DFT results

DFT-LDA gives the L10 FeNi (110) surface (7.0 Å film) a density of states within about 0.2 eV of the Fermi level of 1.125 states/eV per atom, a spin polarisation near the Fermi level of -57.29 % and a largest spin moment on one atom of 2.812 μB.